Simulation summary

Calculations on Rh deposition on an Rh(111) substrate by thermal ALD with sequential exposures to RhF6 and then Si2H6 (doses: 10 Pa for 2 s then 100 Pa for 10 s, with 5 s purges) with a mean-field microkinetic model on r2SCAN+rVV10//rev-vdW-DF2 (worse than guessing on published processes) (remark: this model missed its lab check; some by-products' volatility is assumed; saturation is unsure, as dense layers rebuild the surface; the slab's lower magnetic state isn't used; self-limited growth, with solid RhSi favoured) yield a net Rh growth per cycle (100 °C) of 3.5 atoms/nm².